Computed values

Calculations on orthorhombic Cu<sub>2</sub>GeSe<sub>3</sub> (Imm2) (structure optimized with r2SCAN, axes chosen so that b > c > a) with r²SCAN (remark: it has a gap, or nearly one, in some functional, so may be no metal) yield a Sharvin conductance per unit area through the (111) plane of 0.0793 ×10¹⁵ S/m².
With r2SCAN+rVV10//rev-vdW-DF2, we obtain for the reaction Hf(N(CH3)2)N* + H* → HfN* + HN(CH3)2* on Hf/N-terminated HfN(100) (remark: this method puts whole depositions too far uphill; the program warned about an electronic state) a ΔE<sub>rxn</sub> (species adsorbed separately) of 1.40 eV.
With PBE0-D3(BJ)//ωB97X-D3(BJ), we obtain for gaseous RuCl3Br (name: bromotrichlororuthenium) (remark: not checked against measurements; a ground state's spin is unsure) a vertical ionization potential of 9.35 eV, an adiabatic ionisation energy of 9.30 eV, an EA (vertical) of 2.94 eV and an EA_adiab of 4.06 eV.
Calculations on HfO<sub>2</sub> (polar orthorhombic Pca2₁) doped with Er on 12.5% of the cation sublattice and charge-balanced by vacancies on 3.12% of O sites (unstressed, disorder represented by a single Hf<sub>28</sub>Er<sub>4</sub>O<sub>62</sub> quasirandom cell) with HSE06 (remark: not checked against measurements) yield a K<sub>VRH</sub> of 204 GPa and a polycrystalline shear modulus in the Hill approximation of 94 GPa.
With transition-state theory on rev-vdW-DF2//r2SCAN+rVV10, we obtain for the reaction ZnEt2 → ZnEt* + Et* (ZnEt2 = diethylzinc) at a full inhibitor layer of (dimethylamino)trimethylsilane (bound by SiMe3(NMe2) → SiC5H14N* + ½ H2; 2.0 per nm²) on Mo(110) (clean surface) (1.54 nm² supercell, gas pressure 10 Pa) (remark: not checked against measurements; a lower path may exist; from a constrained structure, not a true saddle; the inhibitors move aside, over an unknown barrier; the top may be a constrained point on the way into the layer; with estimated vibrations) a log10 of the net rate per site in s⁻¹ at 150 °C, ignoring competing reactions of -1.7, a log10 of the net rate per site in s⁻¹ at 250 °C, ignoring competing reactions of -1.5 and a log10 of the net rate per site in s⁻¹ at 350 °C, ignoring competing reactions of -1.5.
With CCSD(T)//ωB97X-D3(BJ), we obtain for the SiCl<sub>3</sub> + CH<sub>4</sub> abstraction channel of the gas-phase SiHCl<sub>3</sub> + CH<sub>3</sub> reaction a heat of reaction ΔH at 298 K of -47.5 kJ/mol.
Calculations on adsorbed CH<sub>3</sub>F on Cu(111) with RPBE//rev-vdW-DF2 (remark: the same calculation in rev-vdW-DF2 missed its lab check) yield an E<sub>ad</sub> (negative = bound) of 0.12 eV and a formation energy relative to CH<sub>4</sub>(g), HF(g) and H<sub>2</sub>(g) of 1.33 eV.
Calculations on phenol adsorbed on amorphous Al2O3 with 7.2 OH per nm² (1.11 nm² cell, gas at 10 Pa) with transition-state theory on rev-vdW-DF2//r2SCAN+rVV10 (remark: not checked against measurements; includes a surface proton's move; one patch of a glass that a learned potential made; the slab has a lower form) yield a log10 θ<sub>eq</sub> of the intact molecule at 250 °C, neglecting reactions of -3.2.
Calculations on an In atom (with a share of the trapped electrons; neighbours O at 2.12, 2.15 and 2.23 Å; nearest metal Ga at 2.72 Å; 3.9 Å from the defect) at an O vacancy holding one H (charge -1; as H on metal; the missing O was bonded to 2 In and 1 Ga; nearest metals Ga at 1.8 Å, In at 2.2 Å, In at 2.5 Å, Ga at 3.2 Å and In at 3.5 Å) in low-density amorphous InGaZnO<sub>4</sub> (5.24 g/cm³) with HSE06 on r2SCAN geometries (remark: such values missed their lab check, which had only other elements; a learned potential made the glass; metals trap two of the electrons, and in HSE06 such forms are almost never as stable as charge +1; includes a lasting rearrangement of the glass) yield a ¹¹⁵In C_Q of -328 MHz and an asymmetry parameter η of the electric field gradient tensor of 0.71.
With harmonic transition-state theory on RPBE//rev-vdW-DF2, we obtain for surface decomposition of CH<sub>2</sub>OH* to CHOH* + H* on the Si termination of CoSi<sub>2</sub>(111) a log10 of the forward rate coefficient in s⁻¹ at 200 °C of 7.8, a log10 of the forward rate coefficient in s⁻¹ at 300 °C of 8.7, a log10 of the forward rate coefficient in s⁻¹ at 400 °C of 9.2 and a lg(k<sub>rev</sub>/s⁻¹) at 300 °C, site-normalised, unit coverages of 9.6.
Calculations on the aqueous Si(OH)<sub>3</sub>-SiH<sub>3</sub> + H<sub>3</sub>O⁺ reaction (acid hydrolysis of the Si–Si bond in a cluster model of silicon) (extra explicit waters: 3, etchant: 1 M, mechanism: associative) with ωB97M-V/C-PCM//B3LYP-D4 (remark: this method missed its lab check; the change with temperature is unreliable; probably too high, as the hydronium must stay beside the bond) yield a log10 of the Eyring rate constant per bond (s⁻¹) at 80 °C and 1 M etchant of -12.2 and a log10 of the Eyring rate constant per bond (s⁻¹) at 160 °C and 1 M etchant of -9.4.
Calculations on one Xe atom in amorphous SiOCN (hydrogen content 11 at.%, cell composition Si<sub>40</sub>O<sub>40</sub>N<sub>18</sub>C<sub>10</sub>H<sub>14</sub>) (at the bottleneck in one glass model, encircled by 8 Si, 1 C, 2 N and 5 O atoms, centred 2.14 Å from the closest atom of the undistorted host, tightest contact 2.49 Å from guest Xe to host H) with transition-state theory on r2SCAN+rVV10 (remark: not checked against measurements; the glass is a bond-switching model; uncertain by an order of magnitude or more; a real film may be far more permeable) yield a decadic logarithm of the gas permeability coefficient in mol·m⁻¹·s⁻¹·Pa⁻¹ for that cell at infinite dilution and 200 °C of -30.8 and a decadic logarithm of the gas permeability coefficient in mol·m⁻¹·s⁻¹·Pa⁻¹ for that cell at infinite dilution and 400 °C of -25.9.
With HSE06, we obtain for Hf<sub>0.5</sub>Zr<sub>0.5</sub>O<sub>2</sub> (polar orthorhombic Pca2₁) doped with Lu on 6.25% of the cation sublattice and charge-balanced by vacancies on 1.56% of O sites (unstressed, one Hf<sub>15</sub>Zr<sub>15</sub>Lu<sub>2</sub>O<sub>63</sub> special quasi-random structure, single-domain, long axis labelled 1, positive 3 along the polarization relative to the fluorite parent phase) (remark: not checked against measurements) a d<sub>33</sub> of -1.4 pm/V, a d<sub>31</sub> of -3.2 pm/V, a d<sub>32</sub> of -2.0 pm/V, a d<sub>15</sub> of -3.2 pm/V, a d<sub>24</sub> of 6.5 pm/V and a clamped-film piezoelectric coefficient d33,f along c of -2.90 pm/V.
With a collision-limit estimate on ωB97M-V//PBE0-D3(BJ), we obtain for the gas-phase reaction GaH3(PMe3) → GaH3 + PMe3 (remark: not checked against measurements) an upper limit of log10 k∞ (k∞ in s⁻¹) at 200 °C of 6.7, an upper limit of log10 k∞ (k∞ in s⁻¹) at 300 °C of 8.5 and an upper limit of log10 k∞ (k∞ in s⁻¹) at 400 °C of 9.7.
Calculations on an O vacancy in a stack of orthorhombic Hf0.5Zr0.5O2 between TiN(111) electrodes (interface 1, 4.4 Å between the site and the outermost electrode plane, in o-phase Hf<sub>0.5</sub>Zr<sub>0.5</sub>O<sub>2</sub>, nearest neighbours 2 Hf and 1 Zr, 6.3·10¹³ cm⁻²) with HSE06 (remark: one site in one model; includes a false magnetism of the electrode) yield a closest Hf-Hf approach across the vacancy of 3.13 angstrom.
With DD-PBE0 on HSE06 geometries, we obtain for an Al<sub>In</sub> center in c-In<sub>2</sub>O<sub>3</sub> (charge +1, spin 1/2, on the In site with 6 O at a mean 2.19 Å, about C2 symmetry, nucleus: In with 6 O at 2.13 to 2.25 Å, 4.21 Å from the atom with the most spin, mean of 2 alike) a NQCC of ¹¹⁵In of -103 MHz and a ∫(ρ↑ − ρ↓) dV over the atom's Voronoi cell of 0.000 electrons.
Calculations on the reaction Mo(N(CH3)2)2* → Mo(CH3NCH2)(N(CH3)2)* + H* on Si-terminated tetragonal MoSi2(112) with optB88-vdW//rev-vdW-DF2 (remark: this method puts whole depositions too far uphill) yield a ΔE<sub>rxn</sub> (species adsorbed separately) of 0.11 eV.
Calculations on an isolated system of one neutral hydrogen atom and one neutral tellurium atom (H → Te (at rest), vs. E<sub>lab</sub>, classical scattering on the repulsive part of V(r), lowest state found) with scalar-relativistic r2SCAN (remark: not checked against measurements) yield a stopping cross section due to elastic nuclear collisions at 101 eV of 1.89 eV Å², a stopping cross section due to elastic nuclear collisions at 302 eV of 2.63 eV Å², a stopping cross section due to elastic nuclear collisions at 1008 eV of 3.25 eV Å² and a stopping cross section due to elastic nuclear collisions at 3024 eV of 3.14 eV Å².
With r²SCAN, we obtain for O vacancy with 2 added H atoms near the amorphous Al<sub>2</sub>O<sub>3</sub>/amorphous InGaZn<sub>4</sub>O<sub>7</sub> interface (at a depth of 2.2 Å in amorphous InGaZn<sub>4</sub>O<sub>7</sub> from interface 1) (remark: one site in one model; a lower structure may be missing; the passivant doesn't stay bonded at the defect; includes a wider rearrangement of the stack; not checked against measurements) a ΔE<sub>pass</sub> relative to H<sub>2</sub> molecules, E<sub>F</sub> at mid-gap of a-InGaZn<sub>4</sub>O<sub>7</sub> (negative = exothermic) of -1.71 eV.
With BEEF-vdW on rescaled rev-vdW-DF2 geometries, we obtain for subsurface interstitial O under the Rh(111) surface (the most weakly bound atom of an adsorbed layer of 5.3 O atoms/nm² (3 per cell), with the others left on the surface, most stable site up to 2.15 Å deep) (remark: the same calculation in rev-vdW-DF2 missed its lab check on pure metals) a ΔE vs. O(ads) of 2.03 eV.
Calculations on a metal-ferroelectric-metal stack of (001)-oriented P4mm BaTiO<sub>3</sub> and Ag(001) electrodes at zero bias (17 cation planes thick, ending in BaO, fcc Ag strained to fit the film, abrupt single-domain model) with PBEsol on r2SCAN+rVV10 geometries (remark: the same calculation in r2SCAN+rVV10 missed its lab check; sensitive to the k-mesh; includes any change in the interface's bonding) yield a switching-induced shift of the electron injection barrier (P away from minus toward the electrode) of 0.69 eV.
Calculations on gaseous Al(dmap)I2 (10 Pa in 100 Pa of N2, dmap: 1-dimethylamino-2-propoxide) with unimolecular rate theory on r2SCAN-D4//PBE0-D3(BJ) (remark: the same calculation in ωB97M-V missed its lab check on main-group rates) yield a decadic logarithm of the overall unimolecular decomposition rate by single-step reactions, in s⁻¹, at 100 °C of -18.8, a decadic logarithm of the overall unimolecular decomposition rate by single-step reactions, in s⁻¹, at 200 °C of -10.7, a decadic logarithm of the overall unimolecular decomposition rate by single-step reactions, in s⁻¹, at 300 °C of -5.4, a decadic logarithm of the overall unimolecular decomposition rate by single-step reactions, in s⁻¹, at 400 °C of -1.7 and a temperature giving a total first-order rate constant of 0.01 s⁻¹ for one-step unimolecular decomposition of 390 °C.
With r2SCAN with spin–orbit coupling + Boltzmann transport with a constant relaxation time, we obtain for Hf<sub>5</sub>ZnSb<sub>3</sub> (P6<sub>3</sub>/mcm) (r²SCAN geometry) (remark: the same calculation in r2SCAN missed its lab check on Hall coefficients for a constant mean free path) an ordinary low-field Hall coefficient R<sub>H</sub> for B ∥ a at 295 K (negative for electrons) of 7.84 ×10⁻¹⁰ m³/C, an ordinary Hall resistivity per unit field ρ<sub>H</sub>/B at 295 K for weak B along c (negative for electron-like conduction) of -22.0 ×10⁻¹⁰ m³/C and an ordinary R<sub>H</sub> at 295 K (low-field limit, directional average, negative if electron-like) of -2.10 ×10⁻¹⁰ m³/C.
With LC-ωPBE-D3(BJ)/SMD//B3LYP-D4 with no outer waters, we obtain for the ligand exchange [Au(H<sub>2</sub>O)<sub>2</sub>]⁺ + C<sub>2</sub>H<sub>7</sub>NO → [Au(C<sub>2</sub>H<sub>7</sub>NO)(H<sub>2</sub>O)]⁺ + H<sub>2</sub>O in water (ligand, in any protonation state: ethanolamine) (remark: the same calculation in ωB97M-V/SMD missed its lab check; the method's mean absolute error on like measurements is 8.8 log units) a log stability constant (log₁₀ K) at 25 °C of 14.8.